First-principles data

With GGA-PBEsol, we obtain for trigonal Ta2CuCS2 (space group No. 156) a bulk modulus of 179 GPa.
Calculations on Zr2SnC (space group P63/mmc) (on the lattice of Zr2GeC) with r²SCAN yield a bulk modulus of 204 GPa.
Calculations on monoclinic LuIn2BiTe4 (space group No. 10) with PET-OMat-S (machine-learned potential) yield a bulk modulus of 28 GPa.
Calculations on pyrite-type GeO2 with vdW-DF3-opt1 yield a bulk modulus of 260 GPa. Measurements on GeO2 (amorphous) find a bulk modulus of 23.9 GPa.
With PET-OMat-S (machine-learned potential), we obtain for A15 V3Sn (space group Pm-3n) a bulk modulus of 147 GPa.
With r²SCAN, we obtain for hexagonal TiCr2AlC2 (space group No. 194) a bulk modulus of 156 GPa.
Calculations on hexagonal RbNaSc2S4 (space group No. 187) with PET-MAD-S 1.6+D3(BJ) (machine-learned potential) yield a bulk modulus of 55 GPa.
With r²SCAN, we obtain for L21 Co2FeIn a bulk modulus of 162 GPa.